In2CO (space group #166), ε_biax = +1.6% in the (0001) plane
functional: PBEsol
electronic density of states near the Fermi level (within about 0.2 eV): 0.125 states/eV per atom
elastic strain energy: 5.564 meV per atom
direction-averaged in-plane stress σip (positive for tension): 3.894 GPa

Ti2WAl2 (space group #12), ε_biax = -2.4% in the (001) plane
functional: optB88-vdW
electronic density of states near the Fermi level (within about 0.2 eV): 0.646 states/eV per atom

Ag2HgPbS2Te2 (space group C2), +2% uniaxial strain along [010]
functional: PBEsol
electronic density of states near the Fermi level (within about 0.2 eV): 0.254 states/eV per atom
elastic strain energy: 0.640 meV per atom
longitudinal stress in uniaxial tension (+) or compression (−): 0.368 GPa

Fe3Ni5 (space group #166)
functional: PBEsol
electronic density of states near the Fermi level (within about 0.2 eV): 0.887 states/eV per atom
spin polarisation of the electronic states near the Fermi level: -48.21 %
Hill shear modulus: 97.54 GPa
polycrystalline Young's modulus (Hill): 253.6 GPa
elastic stiffness coefficient c11: 363.6 GPa
elastic stiffness coefficient c12: 148.3 GPa

LaTiZr6 (space group #187)
functional: SCAN+rVV10
electronic density of states near the Fermi level (within about 0.2 eV): 0.897 states/eV per atom

PbSiGe6 (space group I-4), -2.25% biaxial strain in the (110) plane, other dimensions held
functional: PBEsol
electronic density of states near the Fermi level (within about 0.2 eV): 0.027 states/eV per atom
elastic strain energy: 12.71 meV per atom
direction-averaged in-plane stress σip (positive for tension): -3.859 GPa

Sc4AsSe3 (space group Cmmm), -1.5% uniaxial strain along [010]
functional: r2SCAN
electronic density of states near the Fermi level (within about 0.2 eV): 0.484 states/eV per atom
elastic strain energy: 2.941 meV per atom
longitudinal stress in uniaxial tension (+) or compression (−): -3.054 GPa

La3Fe2Ge2 (space group #71)
functional: r2SCAN+rVV10
electronic density of states near the Fermi level (within about 0.2 eV): 0.749 states/eV per atom

RbRuS2 (space group C2/c), at 6 GPa
functional: PBEsol
remark: doubtful: the average over energy may be far from the value at the Fermi level itself, and can even change the other way
electronic density of states near the Fermi level (within about 0.2 eV): 0.519 states/eV per atom

TaPt2Se3Te3 (space group #8), pressure: 8 GPa
functional: r2SCAN+D3(BJ)
electronic density of states near the Fermi level (within about 0.2 eV): 0.464 states/eV per atom

WTi2Al3 (space group #38), uniaxial strain ∥ [001]: +1.2%
functional: PBEsol
electronic density of states near the Fermi level (within about 0.2 eV): 0.701 states/eV per atom
elastic strain energy: 0.870 meV per atom
longitudinal stress in uniaxial tension (+) or compression (−): 1.527 GPa

Cs2TcF6 (space group #164), +2.25% shear, axes [1-100] and [0001]
functional: LDA
remark: doubtful: the average over energy may be far from the value at the Fermi level itself, and can even change the other way
electronic density of states near the Fermi level (within about 0.2 eV): 1.813 states/eV per atom